| Formula | Space group | Case | Functional | Remark | Result | experimental value |
|---|---|---|---|---|---|---|
| CdHgZnTe3 | Imm2 | - | DFT (PBEsol) | - | a-axis length 4.488 Å; b 4.496 Å; c lattice constant 19.16 Å; theoretical density 6.537 g/cm^3; average nearest-neighbor distance ⟨dNN⟩ 2.731 Å; minimum distance between any two atoms 2.658 Å | - |
| LaAsTe | Pnma, orthorhombic | neutral lanthanum self-interstitial (La_i), 24-atom cell, from the pure elements | DFT (PBE) | doubtful: it includes the strain energy of another functional's geometry | E_form 3.33 eV | - |
| Ti4IrNi3Si4 | Pm | neutral Ni vacancy (site 1 of 3), 24-atom cell, from the pure elements | DFT (PBEsol) | - | E_form 2.59 eV | - |
| Sc4Ga3AlN8 | Cm, monoclinic | - | WC | doubtful | electron effective mass m* 0.36 m₀ | - |
| NaScHgCd | P4mm | (110) surface, 4.9 Å film | DFT (PBEsol) | - | DOS near EF (about ±0.2 eV) 0.979 states/eV per atom | - |
| Ti2SiGe | Cmmm, orthorhombic | (010) slab, 6.5 Å film | DFT (PBEsol) | - | surface energy 1.20 J/m² | - |
| titanium nitride (TiN) | - | neutral nitrogen self-interstitial (N_i), 32-atom cell, Ti-rich | PET-OMat-S (machine-learned potential) | - | E_form 8.08 eV | - |
| Ti3VO8 | Cmmm, orthorhombic | neutral titanium monovacancy (v_Ti) (site 1 of 2), 24-atom cell, from the pure elements | DFT (PBEsol) | - | E_form 10.61 eV | - |
| SrSnSe2 | R-3m | (11-20) surface, 6.6 Å film | DFT (PBE) | - | average nearest-neighbor distance ⟨dNN⟩ 3.006 Å; film thickness measured between the outermost atomic centers 4.267 Å; minimum distance between any two atoms 2.907 Å | - |
| HfGeSi4N8 | R3m | - | DFT-LDA | - | B0 267 GPa | - |
| Si2N2O | Cmc21 | (010) surface, 11.0 Å film | r2SCAN+D3(BJ) | doubtful: it includes the strain energy of another functional's geometry | surface energy 2.45 J/m² | - |
| HfTiSi2 | Pmn21 | (100) surface, 5.5 Å film | DFT (PBEsol) | - | average nearest-neighbor distance ⟨dNN⟩ 2.482 Å; film thickness measured between the outermost atomic centers 3.933 Å; minimum distance between any two atoms 2.389 Å | - |
| InTiF4 | P-43m, cubic | (110) slab, 7.2 Å film | DFT (PBE) | - | CBM depth below vacuum 2.93 eV | - |
| Ru2GaAl | P4/mmm, tetragonal | - | DFT (PBEsol) | - | θD from elastic constants 484.6 K | - |
| lanthanum monoselenide (LaSe) | - | slab model of the (110) surface, about 8 Å thick, with Pb for the outermost La | r2SCAN meta-GGA | - | DOS near EF (about ±0.2 eV) 0.459 states/eV per atom | - |
| Sc3InN4 | R-3m, rhombohedral | - | DFT-LDA | doubtful: it includes the strain energy of another functional's geometry | formation energy from the elements -1.94 eV atom⁻¹ | - |
| CaV2As2 | P-3m1, trigonal | (11-20) slab, 7.9 Å film | DFT (PBEsol) | doubtful: it includes the strain energy of another functional's geometry | surface energy 1.28 J/m² | - |
| SnSi3O8 | P2, monoclinic | - | PBE+D3 | doubtful | harmonic mean of the directional hole effective masses 1.388 m₀ | - |
| β-Ge3N4 | P63/m | (0001) surface, 7.7 Å film | PBE0@PBE | - | calculated bandgap energy 2.70 eV | - |
| magnesium oxide (MgO) | - | - | DFT (PBEsol) | - | formation energy from the elements -2.79 eV atom⁻¹ | formation enthalpy = -143.84 kcal/mol (fcc, 298 K) |
| ScInAl2O6 | Imm2 | - | vdW-DF | - | formation energy from the elements -2.87 eV atom⁻¹ | - |
| rutile-type molybdenum dioxide | - | (001) slab, 6.7 Å film | DFT-LDA | - | DOS near EF (about ±0.2 eV) 0.236 states/eV per atom | - |
| TiNiGe2 | Pmn21 | (100) surface, 7.7 Å film | DFT (PBE) | doubtful: it includes the strain energy of another functional's geometry | surface energy 0.99 J/m² | - |
| fluorite-type CoSi2 | Fm-3m | (111) surface, 6.1 Å film | DFT (PBE) | - | DOS near EF (about ±0.2 eV) 0.574 states/eV per atom | - |